Compound; Symmetry; System; Theory; Remark; Result
non-crystalline In–Ga–Zn oxide with [In]:[Ga]:[Zn] = 3:1:1; -; "Zn atom (bonded to 4 O; 2.07 Å from the defect) at an O vacancy (charge +2; the missing O was bonded to 2 In, 1 Ga and 1 Zn; nearest metals Zn at 2.1 Å, In at 2.5 Å, In at 2.5 Å, Ga at 2.7 Å and In at 3.5 Å)"; r²SCAN; "not checked against measurements; a learned potential made the glass; includes a lasting rearrangement of the glass; without the cell's charged background, about 0.2 eV higher per unit of positive charge; with the core hole its sign may differ"; "initial-state Zn 1s binding-energy shift (relative to its element's mean in the defect-free film) -0.17 eV; initial-state Zn 1s binding-energy shift (relative to the same atom without the defect) -0.22 eV"
H-covered Ge(111); -; "reaction SiHCl3(g) + H* → SiHCl2* + HCl(g) (exchange with a surface group; the two bonds swap partners) at a surface Ge atom, 1.25 nm² cell"; ωB97M-V//r2SCAN+rVV10; not checked against measurements; "activation barrier (from the adsorbed state) 2.27 eV; transition-state energy (relative to the separated reactants) 1.96 eV; reverse barrier (from the adsorbed products) 1.75 eV; overall barrier (largest rise from any state to a later one, desorption included) 2.27 eV"
reaction Ni(CH3CH(CH2)CH3)(tmeda)Cl* → Ni(tmeda)Cl* + CH3CH(CH2)CH3* on Al/Ni-terminated NiAl(110); -; tmeda: tetramethylethylenediamine; rev-vdW-DF2; -; "Ni-C distance in the transition state (breaking bond) 2.31 Å; magnitude of the transition state's imaginary frequency (rigid slab) 526 cm-1; net Bader charge on the adsorbate in the transition state -0.10 e; zero-point correction to the forward barrier -0.09 eV"
substitutional N on the S site in freestanding 2H-MoS2 monolayer; -; -; r2SCAN+rVV10; such values missed their lab check; "transition level above valence band (+1/0) -0.10 eV; transition level below conduction band (+1/0) 1.87 eV; transition level relative to the vacuum level (+1/0) -6.26 eV; transition level above valence band (0/-1) 0.92 eV; transition level below conduction band (0/-1) 0.84 eV; transition level relative to the vacuum level (0/-1) -5.24 eV"
amorphous SiO2 with 4.1 OH/nm²; -; "reaction [CHO2]* + Ru(EtCp)2 → EtCp* + [CHO2]Ru(EtCp) (Ru(EtCp)2 = bis(ethylcyclopentadienyl)ruthenium) at a full inhibitor layer of HCOOH (bound by HCOOH + OH* → CHO2* + H2O; 4.1 per nm²), surface cell area 1.45 nm², p = 10 Pa"; transition-state theory on r2SCAN+rVV10; "not checked against measurements; from a constrained structure, not a true saddle; one patch of a glass that a learned potential made; the slab has a lower form; with estimated vibrations"; "log10 of the net rate per site in s⁻¹, ignoring competing reactions (150 °C) -35.8; log10 of the net rate per site in s⁻¹, ignoring competing reactions (250 °C) -29.6; log10 of the net rate per site in s⁻¹, ignoring competing reactions (350 °C) -25.3"
gas-phase dissociative ionization e⁻ + InHEt2 → InEt2⁺ + H + 2 e⁻; -; -; B2GP-PLYP-D3(BJ)//ωB97X-D3(BJ); not checked against measurements; thermochemical threshold energy at 0 K 8.50 eV
single Zr dopant replacing a host atom 2.1 Å under the Mo(110) surface; -; -; RPBE on rescaled rev-vdW-DF2 geometries; the same calculation in rev-vdW-DF2 missed its lab check on pure metals; "substitution energy (Zr taken from solid Zr, Mo returned to solid Mo) -0.11 eV; segregation energy (from the like site 4.4 Å deep, negative if this site is favored) 0.08 eV"
the reaction AlH(Cp)* → AlH* + (Cp)* on Al/Sc-terminated Al3Sc(111); -; -; optB88-vdW//rev-vdW-DF2; the same calculation in rev-vdW-DF2 missed its lab check; activation barrier from the adsorbed reactant 0.54 eV
H-terminated Si(111) (one H per top-layer Si atom); -; "C atom (in C2H5O2; bonded to 3 H and C) of reacted acetic acid (turned into C2H5O2 (with H from the slab, on Si)), θ = 0.87 nm⁻²"; r2SCAN ΔSCF on r2SCAN+rVV10 geometries; "not checked against measurements; other products may be lower"; "core-level C 1s binding-energy shift (relative to C bonded to 3 H and C in gaseous AcOH) -1.53 eV; initial-state part of the C 1s shift (relative to C bonded to 3 H and C in gaseous AcOH) -0.14 eV; final-state (screening) part of the C 1s shift (relative to C bonded to 3 H and C in gaseous AcOH) -1.39 eV"
a-InGaO (In:Ga = 1:1); -; "O atom (bonded to 1 In and 2 Ga; 2.64 Å from the defect) at an O vacancy holding one H (charge +1; as H on metal; the missing O was bonded to 3 In and 1 Ga; nearest metals Ga at 1.9 Å, In at 2.2 Å, In at 2.5 Å, In at 2.8 Å and In at 3.2 Å)"; r²SCAN; "such values missed their lab check; a learned potential made the glass"; "quadrupole coupling C_Q of ¹⁷O 4.05 MHz; field-gradient asymmetry η 0.41"
pristine monoclinic HfO2(-111); -; reaction Hf(SCH3)* + CH3SH(g) → Hf(SCH3)2* + H* (on O) at a top Hf atom (originally bonded to 6 O), 1.31 nm² surface cell; rev-vdW-DF2//r2SCAN+rVV10; not checked against measurements; reaction energy of the ligand's uptake -1.18 eV
gas-phase dissociative electron attachment e⁻ + ZrMe4 → ZrMe3⁻ + CH3; -; -; CCSD(T)//ωB97X-D3(BJ); not checked against measurements; thermochemical threshold energy at 0 K 2.53 eV
PbHfO3 (hexagonal, 4H polytype); -; stress σ = 0; HSE06 on r2SCAN+rVV10 geometries; "not checked against measurements; the 4H hexagonal cell's phonons weren't tested"; energy relative to the perovskite phase 302.6 meV per formula unit
2H-WSe2:As (P63/mmc, 6.25% Se-site substitution, [As] = 2.0×10²¹ cm⁻³); -; bulk layered compound, periodic impurities in the neutral charge state, lattice vectors from r2SCAN+rVV10 before doping, SOC off; HSE06 on r2SCAN+rVV10 geometries; "not checked against measurements; the sampled k-points may miss some valleys"; Fermi level below the valence band edge (undoped host with as many holes in jellium) 0.478 eV
AlH(Me-amd) adsorbed on Al-terminated θ-CuAl2(001); -; Me-amd: N,N'-dimethylacetamidinate; rev-vdW-DF2; -; "work function change on adsorption (one adsorbate per 1.46 nm²) -0.21 eV; highest harmonic wavenumber of the adsorbate 3013 cm-1"
gas-phase SbHCl fragmenting into SbCl and atomic hydrogen; -; -; ωB97M-V//ωB97X-D3(BJ); not checked against measurements; bond dissociation energy at 0 K 2.52 eV
reaction of the OH⁻ anion with SiF3–OSi(OH)F2 (model compound for SiO2) that cleaves the Si–O linkage in water; -; associative pathway, 3 additional explicit waters, etchant concentration 1 mol/L; ωB97M-V/SMD//B3LYP-D4; this method missed its lab check; "Gibbs energy of the fourth transition state relative to the separated reactants (Si-O breaks and 3 H transfers, 25 °C) -41.6 kJ/mol; Gibbs energy of the product complex relative to the separated reactants (25 °C) -92.8 kJ/mol"
β-gallium oxide; -; interstitial Fe atom, charge state +1, 3 unpaired electrons; GGA-PBEsol; -; "distance from Fe to O (the nearest O) 1.80 Å; distance from Fe to O (the 2nd nearest O) 1.94 Å; distance from Fe to O (the 3rd nearest O) 2.03 Å; distance from Fe to Ga (the nearest Ga) 2.34 Å"
polar Pca2₁ phase of Hf0.5Zr0.5O2 with 6.25 cat.% Ni and compensating vacancies on 3.12% of O sites; -; stress-free, one Hf15Zr15Ni2O62 SQS, monodomain, 1 = long axis, 3 = polarization direction with fluorite as the nonpolar reference; r²SCAN; not checked against measurements; "piezoelectric constant d33 -0.6 pm/V; piezoelectric constant d31 -2.1 pm/V; piezoelectric constant d32 -2.2 pm/V; piezoelectric constant d15 -1.4 pm/V; piezoelectric constant d24 8.8 pm/V; piezoelectric constant d33,f of a clamped film (along c) -1.95 pm/V"
the gas-phase dissociation WF5(NCO) → WF5 + NCO; -; -; r2SCAN-D4//ωB97X-D3(BJ); not checked against measurements; bond dissociation energy at 0 K 4.05 eV
hydroxylated (-111) surface of monoclinic ZrO2 with 4.5 bridging OH groups per nm²; -; "surface Zr atom (bonded to 6 O, and to Br of the adsorbate; 1.7 Å below the adsorbate-free surface's top heavy atom) beside reacted HBr (split into Br (on Zr) and H (on O)), θ = 0.75 nm⁻²"; PBEsol ΔSCF on r2SCAN+rVV10 geometries; "its lab check passed, but had no case like this; its calibration, in a metal, may not carry over; other products may be lower; less sure for a transition metal in a compound"; core-level Zr 3d5/2 binding energy (from the vacuum level of the adsorbate-free surface, calibrated to one measured line) 185.87 eV
wurtzite CoO(0001) with 5.7 bridging OH per nm² (a model of cobalt's native oxide) versus amorphous SiO2 with 4.1 OH per nm²; -; initial uptake of MoOF4 with no inhibitor, precursor pressure of 10 Pa; transition-state theory on rev-vdW-DF2//r2SCAN+rVV10 (no better than guessing on published processes); "this method missed its lab check on sticking probabilities; first steps on ideal surfaces, not a film's selectivity; one patch of a glass that a learned potential made; the limits are for a further step that takes 1 s or no time; the slab has a lower form; this approach missed its lab check on selectivity; this method nearly closes the oxide's gap; uptake on oxidised Co may be too high"; "lower limit of log10 of the uptake rate on oxidised Co over that on SiO2 (550 °C) -0.9; upper limit of log10 of the uptake rate on oxidised Co over that on SiO2 (550 °C) 2.1"
strained Si0.75Ge0.25(001)-(2×1):Cl, lattice-matched in plane to Si (strain −1.0%); -; "reaction H2(g) + Cl* → H* + HCl(g) (exchange with a surface group; the two bonds swap partners) at a surface Si atom, 2.36 nm² surface cell"; ωB97M-V//r2SCAN+rVV10; "not checked against measurements; one random arrangement of the alloy"; "adsorption energy before reaction (negative if bound) -0.04 eV; reaction energy (from the separated reactants to the separated products) 0.72 eV; reaction energy (from the separated reactants to the adsorbed products, before desorption) 0.55 eV; desorption energy of the gaseous product 0.17 eV"
non-crystalline In–Ga–Zn oxide with [In]:[Ga]:[Zn] = 2:1:2; -; "O atom (bonded to 2 In, 1 Ga and 1 Zn; 3.53 Å from the defect) at interstitial H (charge +1; as a hydroxyl; nearest metals Ga at 2.3 Å, Ga at 2.3 Å, Zn at 2.7 Å, In at 2.8 Å and Zn at 3.0 Å)"; r²SCAN; "not checked against measurements; a learned potential made the glass; without the cell's charged background, about 0.2 eV higher per unit of positive charge; with the core hole its sign may differ"; "initial-state O 1s binding-energy shift (relative to its element's mean in the defect-free film) 0.51 eV; initial-state O 1s binding-energy shift (relative to the same atom without the defect) 0.10 eV"
Si0.5Ge0.5(100)-(2×1):Cl surface with one Cl bonded to each dimer atom; -; one impact of a neutral 25 eV Ar atom, incident along the normal, aimed at a point 0.1 Å from the middle of the widest gap between the top atoms, on a line that passes 1.85 Å from Ge 1.2 Å below the top and 0.23 Å from Ge 2.5 Å below the top, slab at 0 K; PBEsol on r2SCAN geometries; "not checked against measurements; one trajectory, not a mean"; lasting energy change (of the relaxed slab and whatever left it, at rest, over the untouched slab and the free projectile) 5.57 eV
amorphous InGaZnO4; -; O atom (bonded to 1 In, 1 Ga and 1 Zn at 1.80 to 2.18 Å), defect-free, quenched sample 1; LAK on r2SCAN geometries; "such values missed their lab check; a learned potential made the glass"; quadrupole coupling C_Q of ¹⁷O 4.40 MHz
aqueous Si-O bond scission in Si(OSiH3)2(CH3)-OSiH3 (low-k OSG cluster model) by 2 HF; -; extra explicit H2O: 3, etchant: 1 mol/L, preassociated, pathway: direct, no adduct; ωB97M-V/SMD//B3LYP-D4; "this method missed its lab check; the change with temperature is unreliable"; "Gibbs energy barrier at 80 °C (largest rise from the reactants or any minimum reached first) 87.5 kJ/mol; log10 of the Eyring rate per bond in s⁻¹ (80 °C, 1 mol/L of preassociated etchant) -0.1"
beta-Si3N4; P63/m; Cd on Si's site, net spin 2 μB at charge 0 and 1 μB at charge -1; HSE; "the spin is unsure; such values missed their lab check"; "effective phonon energy (charge 0, along the 0/-1 configuration coordinate) 41 meV; relaxation energy (charge -1, from the geometry of charge 0) 0.73 eV; Huang Rhys factor (charge -1, from the geometry of charge 0) 12; effective phonon energy (charge -1, along the 0/-1 configuration coordinate) 49 meV; emission width at 0 K (electron capture at charge 0) 0.55 eV"
hexagonal lanthanum oxide; P-3m1, #164; Rh-on-La substitution; HSE; -; "distance from the Rh atom to its nearest neighbour, O (charge -4) 2.06 Å; displacement of the Rh atom from the lattice site (charge -4) 1.33 Å"
tetragonal (P42/nmc) ZrO2:Y with Y at a cation-site fraction of 6.25% and compensating V_O at an O-site fraction of 1.56%; -; polar-phase (111) in-plane lattice, ε_∥ = +3%, this phase in its lowest-energy epitaxial orientation, single quasirandom Zr30Y2O63 supercell; r2SCAN+rVV10; the tetragonal cell is distorted, and is tetragonal only on average; "volume per cation site 34.87 Å³; mean in-plane stress (positive if tensile) 4.7 GPa"
Al-doped HfO2/SiO2 gate stack on Si(001); -; mean line of the regular O atoms inside the amorphous SiO2 on the channel's lower face in a stack; r2SCAN ΔSCF on HSE06 geometries; "one small model of the interface; includes this model's interface dipole"; core-level O 1s binding energy (from the valence band maximum of Si, calibrated to one measured line) 532.35 eV
amorphous WO3 slab with a surface OH density of 4.1 per nm², modeling the native oxide on tungsten; -; reaction OH* + EtOH → OEt* + H2O (EtOH = ethanol), 1.46 nm² supercell; r2SCAN+rVV10; "not checked against measurements; one patch of a glass that a learned potential made; the gaseous product is hardly bound there"; reaction energy (from the separated reactants to the adsorbed products) -0.07 eV